Computed values

Formula & System & Functional & Remark & Direction-averaged hole mass m$_{h}$ (harmonic mean) [m₀] \\
\hline
In6Se5S & sheet, +1% biaxial strain in its plane & MS2 & doubtful & 3.261 \\